{"formula": "C₁₈H₂₆N₂O₁₀P₂", "sg": "#2", "xc": "r²SCAN+rVV10", "electron effective mass m_n* (density of states) [mₑ]": 3.2, "effective density of states for electrons at room temperature [cm^-3]": 1.4e+20, "energy separation between the two lowest conduction bands [eV]": 0.36, "effective hole mass [mₑ]": 8.5, "m_dh* [mₑ]": 10, "hole effective density of states (Nv) at room temperature [cm^-3]": 8.5e+20}
{"formula": "Li2Ga7", "sg": "Cm", "xc": "r²SCAN", "electron effective mass m_n* (density of states) [mₑ]": 0.68, "effective density of states for electrons at room temperature [cm^-3]": 1.4e+19, "energy separation between the two lowest conduction bands [eV]": 0.51, "effective hole mass [mₑ]": 0.20, "m_dh* [mₑ]": 0.31, "hole effective density of states (Nv) at room temperature [cm^-3]": 4.4e+18}
{"formula": "MgPuI6", "sg": "P-31m", "xc": "r²SCAN+rVV10", "electron effective mass m_n* (density of states) [mₑ]": 16, "effective density of states for electrons at room temperature [cm^-3]": 1.6e+21, "separation between the lowest conduction band and the next one of the same spin [eV]": 0.22, "effective hole mass [mₑ]": 1.4, "m_dh* [mₑ]": 2.2, "hole effective density of states (Nv) at room temperature [cm^-3]": 8.2e+19}
{"formula": "Ba(IO₃)₂·H₂O", "sg": "#15", "xc": "r²SCAN", "electron effective mass m_n* (density of states) [mₑ]": 2.1, "effective density of states for electrons at room temperature [cm^-3]": 7.6e+19, "energy separation between the two lowest conduction bands [eV]": 0.28, "effective hole mass [mₑ]": 5.5, "m_dh* [mₑ]": 9.5, "hole effective density of states (Nv) at room temperature [cm^-3]": 7.4e+20}
{"formula": "MgNiCoF₆", "sg": "#163", "xc": "r²SCAN+U", "electron effective mass m_n* (density of states) [mₑ]": 27, "effective density of states for electrons at room temperature [cm^-3]": 3.5e+21, "separation between the lowest conduction band and the next one of the same spin [eV]": 0.00, "E_CBM(opposite spin) − E_CBM [eV]": 0.17, "effective hole mass [mₑ]": 25, "m_dh* [mₑ]": 22}
{"formula": "Y₂CI₂", "sg": "#164", "xc": "r²SCAN+rVV10", "electron effective mass m_n* (density of states) [mₑ]": 1.7, "effective density of states for electrons at room temperature [cm^-3]": 5.8e+19, "energy separation between the two lowest conduction bands [eV]": 3.13, "effective hole mass [mₑ]": 0.82, "m_dh* [mₑ]": 1.5, "hole effective density of states (Nv) at room temperature [cm^-3]": 4.7e+19}
{"formula": "RbHg2TcBr8", "sg": "P-1", "xc": "r²SCAN+rVV10", "electron effective mass m_n* (density of states) [mₑ]": 6.5, "effective density of states for electrons at room temperature [cm^-3]": 4.2e+20, "separation between the lowest conduction band and the next one of the same spin [eV]": 0.24, "effective hole mass [mₑ]": 2.4, "m_dh* [mₑ]": 4.8, "hole effective density of states (Nv) at room temperature [cm^-3]": 2.6e+20}
{"formula": "Na₂SrF₄", "sg": "#141", "xc": "r²SCAN", "electron effective mass m_n* (density of states) [mₑ]": 0.57, "effective density of states for electrons at room temperature [cm^-3]": 1.1e+19, "energy separation between the two lowest conduction bands [eV]": 2.51, "effective hole mass [mₑ]": 3.0, "m_dh* [mₑ]": 15, "hole effective density of states (Nv) at room temperature [cm^-3]": 1.5e+21}
{"formula": "TlScMo₂O₈", "sg": "#164", "xc": "r²SCAN", "electron effective mass m_n* (density of states) [mₑ]": 3.5, "effective density of states for electrons at room temperature [cm^-3]": 1.6e+20, "energy separation between the two lowest conduction bands [eV]": 0.00, "effective hole mass [mₑ]": 1.9, "m_dh* [mₑ]": 2.6, "hole effective density of states (Nv) at room temperature [cm^-3]": 1.1e+20}
{"formula": "C5H2Cl3N", "sg": "P21/c", "xc": "r²SCAN+rVV10", "electron effective mass m_n* (density of states) [mₑ]": 3.8, "effective density of states for electrons at room temperature [cm^-3]": 1.8e+20, "energy separation between the two lowest conduction bands [eV]": 0.00, "effective hole mass [mₑ]": 4.8, "m_dh* [mₑ]": 7.2, "hole effective density of states (Nv) at room temperature [cm^-3]": 4.9e+20}
{"formula": "CsMnGaF₆", "sg": "#74", "xc": "r²SCAN+U", "electron effective mass m_n* (density of states) [mₑ]": 0.52, "effective density of states for electrons at room temperature [cm^-3]": 9.3e+18, "separation between the lowest conduction band and the next one of the same spin [eV]": 1.89, "m_dh* [mₑ]": 21, "hole effective density of states (Nv) at room temperature [cm^-3]": 2.5e+21, "ΔE to next VB (same spin) [eV]": 0.36}
{"formula": "C₁₂H₁₃BF₂O₄", "sg": "#2", "xc": "r²SCAN+rVV10", "electron effective mass m_n* (density of states) [mₑ]": 13, "effective density of states for electrons at room temperature [cm^-3]": 1.2e+21, "energy separation between the two lowest conduction bands [eV]": 0.02, "effective hole mass [mₑ]": 24, "m_dh* [mₑ]": 13, "hole effective density of states (Nv) at room temperature [cm^-3]": 1.2e+21}